Computed values

compound & symmetry & functional & hole effective mass (harmonic mean over directions) [m_0] & largest local magnetic moment (spin contribution) [μ_B] \\
\hline
monoclinic CdVI$_{4}$ & C2/m & vdW-DF2 & 2.054 & 2.601 \\